Calculated properties

Q: What does r²SCAN+rVV10 give for a Nb atom (in Cl4Nb; bonded to 4 Cl, and to 2 O of the surface) of reacted NbCl5 (split into Cl4Nb (on Hf and O) and Cl (on Hf)) on clean monoclinic HfO2(-111) surface (coverage 0.76 per nm²) (remark: other products may be lower)?
A: The minimum bond distance r_min(Nb–Cl) is 2.28 Å, the largest bond length d(Nb–Cl) is 2.55 Å, the distance from Nb to the nearest surface O atom is 1.82 Å, the maximum bond length r_max(Nb–O_surf) is 2.02 Å and the vertical position with respect to the top non-H surface atom prior to adsorption is 1.3 Å.